P substituting for Se (site 4 of 5) in Zr2Sn2S3Se5 in P1 (1 in 10) was studied in r2SCAN (remark: doubtful: it includes the strain energy of another functional's geometry), where its substitution energy equals 2.12 eV.
Within r2SCAN, a Zn-on-In substitution in AlIn2GaO6 in P-6m2 (1 out of 6) is found to have a substitution energy of 2.73 eV.
Within revPBE, a Sb-on-Sn substitution in γ-stannous fluoride in P41212 (1 out of 8) (remark: doubtful: it includes the strain energy of another functional's geometry) is found to have a substitution energy of 2.31 eV.
A Hg-on-Al substitution in ordered Al0.25In0.75P in P-43m (1 out of 4) was studied in PET-MAD-S 1.6+D3(BJ) (machine-learned potential), where its substitution energy equals 1.85 eV.
Sb substituting for Sn (next to 6 As) in Sn4As3P in Pm-3m (1 in 16) was studied in PBE, where its substitution energy equals 0.18 eV.
Within PBE+D3(BJ), a Br-on-Te substitution in Hf3Se4Te2 in P-3m1 (1 out of 8) is found to have a substitution energy of -0.87 eV.
Within PBE, a Ge-on-Ga substitution (next to 3 As and 1 Sb) in In2GaSbAs2 in P3m1 (1 out of 6) (remark: doubtful) is found to have a substitution energy of 0.93 eV.
Within SevenNet-0 (machine-learned potential), a C-on-N substitution (site 5 of 8) in ordered Si2.5Ge0.5N4 in Pm (1 out of 16) is found to have a substitution energy of 3.32 eV.
Within MACE-MPA-0 (machine-learned potential), a N-on-S substitution (site 2 of 3) in Cd2Zn2S3Se in P3m1 (1 out of 12) is found to have a substitution energy of 2.96 eV.
Within PBE, a Cu-on-K substitution (site 4 of 4) in K6Cl5Br in P2/m (1 out of 12) is found to have a substitution energy of 3.61 eV.
Within PBEsol, Bi substituting for Te in Ge4TeSe3 in R3m (1 in 4) is found to have a substitution energy of 0.99 eV.
Within PBE, a C-on-N substitution (site 2 of 3) in ordered Hf0.2Zr0.8N in C2/m (1 out of 15) (remark: doubtful: it includes the strain energy of another functional's geometry) is found to have a substitution energy of 1.68 eV.